## MnZn (#227), (110) facet
RPBE results
RPBE-calculated hydrogen adsorption energy ΔE_H*: -0.21 eV
adsorption energy of OH calculated with the RPBE functional: -0.55 eV
ΔE_H* − ΔE_OH* from RPBE: 0.34 eV

## Ag₂GeTe₂Se (#44), (010) facet
RPBE results
remark: relaxed again to a volume 10% larger than its try's
RPBE-calculated hydrogen adsorption energy ΔE_H*: 0.35 eV
adsorption energy of OOH calculated with the RPBE functional: 4.387 eV
ΔE_H* − ΔE_OOH* from RPBE: -4.03 eV